tetragonal ScMnGe [I4/mmm] by DFT-LDA -> net magnetization 0.47 μ_B/atom
trigonal Mg2MnI6 [P-31m], ultrathin sheet, 2 layers by r²SCAN -> net magnetization 0.56 μ_B/atom
cubic BaSrUNiO6 [F-43m] by PBEsol+U -> net magnetization 0.20 μ_B/atom
monoclinic Hf4Mn2Fe5Co [C2/m] by r²SCAN -> net magnetization 1.23 μ_B/atom
rhombohedral MnPt3O8 [R-3m], ultrathin sheet, 2 layers by optB88-vdW (remark: not the ground state) -> net magnetization 0.25 μ_B/atom
PtPd2Ni4 [R3m], (11-20) surface, 5.3 Å film by GGA-PBEsol -> net magnetization 0.58 μ_B/atom
orthorhombic YFeO3 [Pnma] by TM -> net magnetization 0.20 μ_B/atom
trigonal PdNi (11-20) [P3m1], 6.6 Å film by HSE (remark: doubtful: the run may have ended in a false, metastable or unconverged electronic or spin state) -> net magnetization 0.61 μ_B/atom
tetragonal Cu2InFeSe4 [I-42m] by r²SCAN -> net magnetization 0.57 μ_B/atom
orthorhombic HfVO4 [Pmc21] by DFT-LDA -> net magnetization 0.16 μ_B/atom
tetragonal Mn3Au4 (110) [I4/mmm], 9.3 Å film by GGA-PBEsol (remark: not the ground state) -> net magnetization 1.72 μ_B/atom
cubic TaNbMoMn (110) [F-43m], 11.0 Å film by HSE -> net magnetization 0.42 μ_B/atom
orthorhombic NiSeO3 (nickel selenite) [Pnma], (100) face, 11.7 Å film by HSE (remark: not the ground state) -> net magnetization 0.40 μ_B/atom
tetragonal BaCuCrAs2 (100) [I-4m2], 6.1 Å film by MVS (remark: doubtful: the cells may differ in a second way, such as a distortion that only some of them made, so their differences needn't come from the stated change) -> net magnetization 0.59 μ_B/atom
orthorhombic InMnF3 [Ama2] by GGA-PBEsol (remark: not the ground state; doubtful: it relaxed to a cell whose proportions differ from the given one's by over 8%) -> net magnetization 1.00 μ_B/atom
hexagonal Fe3In (0001) [P63/mmc], 8.4 Å film by GGA-PBEsol -> net magnetization 1.77 μ_B/atom